Calculated properties

We ran rev-vdW-DF2 on the reaction Ir(acac)3(g) + AlCl3(g) + 12 H2(g) → IrAl(s) + 15/2 C2H4(g) + 3 HCl(g) + 6 H2O(g) (acac: acetylacetonate) (remark: this method missed its lab check, putting depositions too far uphill) and found that its reaction energy (electronic) is 1.53 eV, its ΔG at 200 °C with each gas at 1 bar is -0.63 eV, its ΔG at 300 °C with each gas at 1 bar is -1.33 eV and its ΔG at 400 °C with each gas at 1 bar is -1.99 eV.
When interstitial Cr in Pb2ZrTiO6 (R3m) (in the growth that favours it most, with chemical potentials relative to the elements of -2.4 eV for Cr) is calculated with r²SCAN with HSE06 band edges (remark: a lower state may be missing; an unsure finite-size correction; not checked against measurements), the formation energy at the VBM for charge state +6 is -5.66 eV.
We ran HSE06 hybrid DFT on a Si atom (bonded to 1 H at 1.48 Å and 3 Si at 2.33 to 2.38 Å; 0.6 Å into the Si from the Si/SiO2 interface at the channel's lower face) in a stack of HfO$_{2}$/SiO$_{2}$/Si(001) stack with Al doping in the dielectric (remark: one small model of the interface) and found that its ground-state Si partial charge from intrinsic atomic orbitals is 0.06 e.
We ran r2SCAN meta-GGA on the Σ53 (6-41)[11-2] symmetric tilt grain boundary in fcc Al and found that its shortest Al-Al contact is 2.58 Å.
We ran B2GP-PLYP-D3(BJ)//ωB97X-D3(BJ) on the gas-phase ion-pair formation e⁻ + c-C4F8O → C4F7O⁺ (SMILES F[C]1OC(F)(F)C(F)(F)C1(F)F) + F⁻ + e⁻ (parent molecule: octafluorotetrahydrofuran) (remark: not checked against measurements) and found that its thermochemical threshold at 0 K is 10.01 eV.
We ran r²SCAN+rVV10 on the reaction [C2H3O2]* + MoCl5 → Cl* + [C2H3O2]MoCl4* at a full inhibitor layer of acetic acid (bound by AcOH → C2H3O2* + ½ H2; 7.2 per nm²) on bare Pt(111) (1.67 nm² cell) (remark: an unconfirmed saddle) and found that its QTAIM charge of the reacting Pt atom at the transition state is 0.07 e, its QTAIM charge of the reacting O atom at the transition state is -1.19 e, its QTAIM charge of the reacting Mo atom at the transition state is 2.15 e and its QTAIM charge of the reacting Cl atom at the transition state is -0.51 e.
When wurtzite GaN with Gd on 50% of the cation sites (stress-free, one quasi-random Ga24Gd24N48 cell) is calculated with r2SCAN meta-GGA (remark: not checked against measurements), the kt2 (electromechanical coupling) is 14.8 %.
When an O vacancy in amorphous In-Ga-Zn oxide (In:Ga:Zn = 1:3:6) (Fermi level at the conduction band minimum, against ½O2) is calculated with HSE06 (relaxed in HSE06) (remark: a learned potential made the glass; not checked against measurements; some of its traps are shallow in r2SCAN, and may ionise in a larger cell), the formation energy spread (1σ) over sites at charge 0 is 0.27 eV.
When a C atom (in C2H6N; bonded to 3 H and N; one of 2 alike) of the adsorbed product of the step Hf(NMe2)4 → Hf(NMe2)3* + NMe2* on bare InP(110) (coverage 0.68 per nm²) is calculated with r²SCAN on r²SCAN+rVV10 geometries (remark: the product may have lower forms), the initial-state Bader charge of C (no core hole) is 0.35 e, the C Bader charge (core-hole state, incl. hole charge) is -0.76 e, the Bader electrons gained by the adsorbate upon core-hole creation (overestimates the charge transfer) is 0.20 and the max–min spread in initial-state C 1s chemical shifts among like atoms is 0.09 eV.
We ran r2SCAN meta-GGA on K at the Σ9 (221)[1-10] symmetric tilt grain boundary in fcc Au (substituting for Au 2.5 Å from the boundary plane, one solute atom per 0.77 nm²) (remark: this method missed its lab check) and found that its segregation energy relative to a substitutional site in bulk Au (negative = favorable segregation) is -0.53 eV.
When a metal with a share of the trapped electrons at interstitial H (charge -1; with two electrons trapped on metals) in amorphous In-Ga-Zn-O (In:Ga:Zn = 4:1:1) is calculated with LAK on r²SCAN geometries (remark: such values missed their lab check, which had only other elements; a learned potential made the glass; some sites may ionize in a larger cell; some sites aren't minima in HSE06; most sites include a lasting rearrangement of the glass; most sites are probably less stable than at charge +1), the unsigned ¹¹⁵In QCC (C_Q), avg. of 23 In sites is 271 MHz, the ¹¹⁵In C_Q magnitude (min. of 23 In sites) is 149 MHz, the largest absolute ¹¹⁵In quadrupole coupling constant C_Q among 23 sites where the atom is In is 375 MHz, the SD (1σ) of abs(C_Q) for ¹¹⁵In over 23 In sites is 57 MHz, the ¹¹⁵In NMR quadrupolar coupling magnitude abs(C_Q), averaged over the 4 sites with 3 In–O bonds each is 328 MHz and the ¹¹⁵In NMR quadrupolar coupling magnitude abs(C_Q), averaged over the 15 sites with 4 In–O bonds each is 256 MHz.
When the gas-phase dissociative ionization e⁻ + SiCl2I → SiClI⁺ + Cl + 2 e⁻ is calculated with ωB97M-V//ωB97X-D3(BJ) (remark: not checked against measurements), the thermochemical threshold at 0 K is 11.93 eV.
We ran r²SCAN with HSE06 band edges on a P interstitial in anatase TiO$_{2}$ (under the most favourable growth conditions for the dopant, Δμ_P = 0 eV relative to the elemental phase) (remark: a lower state may be missing; an unsure finite-size correction; not checked against measurements) and found that its formation energy at the VBM for charge state +5 is -15.02 eV and its energy of defect formation with the Fermi level at the gap centre is -5.94 eV.
When the gas-phase reaction TiEt(OMe)3 → TiH(OMe)3 + C2H4 is calculated with transition-state theory on PBE0-D3(BJ) (remark: not checked against measurements), the log10 of the high-pressure-limit rate constant in s⁻¹ at 200 °C is -5.3, the log10 of the high-pressure-limit rate constant in s⁻¹ at 300 °C is -2.1 and the log10 of the high-pressure-limit rate constant in s⁻¹ at 400 °C is 0.2.
When In$_{3}$Pd$_{2}$ (P-3m1, #164) is calculated with TASK (remark: not checked against measurements), the a-axis ρ₀λ figure of merit in the constant-mean-free-path approximation is 13.3 ×10⁻¹⁶ Ω m², the ρλ along the c axis at constant λ is 19.4 ×10⁻¹⁶ Ω m² and the orientation-averaged ρ₀λ figure of merit in the constant-mean-free-path approximation is 14.8 ×10⁻¹⁶ Ω m².
We ran r²SCAN+rVV10 on the reaction N-H* + Si2Cl6 → N-Si(SiCl3)Cl2* + HCl on NH$_{2}$/NH-terminated amorphous Si$_{3}$N$_{4}$ (4.3 NH$_{2}$/nm², 4.3 NH/nm²) (1.16 nm² supercell) (remark: this method missed its lab check on barriers; includes a surface proton's move; its edge-sharing tetrahedra may be unusually reactive; one patch of a glass that a learned potential made; the slab has a lower form) and found that its surface reaction barrier starting from the adsorbed state is 0.72 eV.
When an O atom (bonded to 3 In and 1 Zn; to 2 In and 1 Zn without the defect; 3.26 Å from the defect) at an O vacancy holding two H (charge 0; as two H on metals; the missing O was bonded to 3 In and 1 Zn; nearest metals In at 2.1 Å, In at 2.2 Å, Zn at 2.3 Å, In at 3.1 Å and In at 3.2 Å) in amorphous In-Ga-Zn-O (In:Ga:Zn = 10:1:1) is calculated with r2SCAN meta-GGA (remark: such values missed their lab check; a learned potential made the glass), the oxygen-17 quadrupolar coupling C_Q is 2.52 MHz and the electric-field-gradient (EFG) asymmetry η is 0.36.
We ran optB88-vdW//rev-vdW-DF2 on Ti(CH3)Cl2 adsorbed on Si-terminated C49-TiSi2(021) (axes a < c < b) (remark: the same calculation in rev-vdW-DF2 missed its lab check; the surface itself rearranges) and found that its formation energy relative to Ti(s), CH$_{4}$(g), HCl(g) and H$_{2}$(g) is -3.50 eV.
When the F–vacancy complex (F$_{O}$–V$_{La}$) in A-type La$_{2}$O$_{3}$ (net charge -2, at the O lattice position having 4 La atoms 2.37 to 2.45 Å away) is calculated with r2SCAN meta-GGA, the Bader charge of one O atom 2.9 Å from the defect center is -1.42 e, the Bader charge of one O atom 3.0 Å from the defect center is -1.42 e, the 3-atom average of the La net atomic charge (Bader) at 3.1 Å from the defect center is 2.11 e, the 2-atom average of the O net atomic charge (Bader) at 3.1 Å from the defect center is -1.33 e, the Bader charge of one O atom 3.2 Å from the defect center is -1.37 e and the Bader charge of one La atom 3.5 Å from the defect center is 2.10 e.
We ran optB88-vdW//rev-vdW-DF2 on CH$_{3}$I adspecies on the Si-terminated (011) surface of IrSi (cell axes b < a < c) (remark: the same calculation in rev-vdW-DF2 missed its lab check on binding energies) and found that its adsorption Gibbs free energy ΔG$_{ads}$(T, p) at T = 200 °C and p = 10 Pa, harmonic approximation is 0.46 eV, its adsorption Gibbs free energy ΔG$_{ads}$(T, p) at T = 300 °C and p = 10 Pa, harmonic approximation is 0.68 eV and its adsorption Gibbs free energy ΔG$_{ads}$(T, p) at T = 400 °C and p = 10 Pa, harmonic approximation is 0.90 eV.
We ran r²SCAN ΔSCF on amorphous InGaZnO$_{4}$ (a-InGaZnO$_{4}$) (quenched structure 7, no defects) (remark: such values missed their lab check; a learned potential made the glass) and found that its change in the average core-level separation E$_{b}$(O 1s) − E$_{b}$(In 3d) compared with the In$_{2}$O$_{3}$ crystal is 0.18 eV, its Δ(ΔBE) vs. crystalline β-Ga$_{2}$O$_{3}$ (mean O 1s BE minus mean Ga 2p BE) is -0.17 eV and its change in the average core-level separation E$_{b}$(O 1s) − E$_{b}$(Zn 2p) compared with the ZnO crystal is -0.26 eV.
We ran ωB97M-V/SMD//B3LYP-D4 on the reaction of Si(OH)$_{3}$-OH with NH$_{3}$ in water that breaks the Si-O bond (associative pathway, 3 additional explicit waters, etchant concentration 1 mol/L) (remark: this method missed its lab check) and found that its electronic complexation energy (reactant complex minus separated reactants) is -50.0 kJ mol⁻¹, its electronic energy of the Si–N bond-forming first transition state with respect to the separated reactants is -16.0 kJ mol⁻¹, its electronic energy of the first intermediate (adduct) relative to the separated reactants is -34.0 kJ mol⁻¹, its ΔE$_{elec}$ of transition state TS2 (2-fold H transfer) vs. separated reactants is 34.7 kJ mol⁻¹, its electronic energy of the second intermediate (adduct) relative to the isolated reactants is 30.5 kJ mol⁻¹ and its electronic energy of TS3 (Si–O bond cleavage and H transfer) relative to separated reactants is 36.4 kJ mol⁻¹.
We ran binary-encounter-Bethe (BEB) theory on Hartree-Fock orbitals with an ωB97M-V threshold on gaseous H2O (name: water) (remark: not checked against measurements) and found that its σ$_{ion}$ (total, electron impact, 200 eV) is 2.03 Å², its σ$_{ion}$ (total, electron impact, 500 eV) is 1.27 Å² and its σ$_{ion}$ (total, electron impact, 1000 eV) is 0.790 Å².
When Ge-doped wurtzite Al$_{0.67}$Sc$_{0.33}$N with Ge on 18.8% of cation sites and charge-compensating vacancies on 6.25% of cation sites (fully relaxed, single Al$_{20}$Sc$_{16}$Ge$_{9}$N$_{48}$ SQS) is calculated with r²SCAN+rVV10, the mean Z*$_{⊥}$(N), perpendicular to c is -2.75 e and the mean Born dynamical charge of N along [0001] or [001] (c axis) is -2.91 e.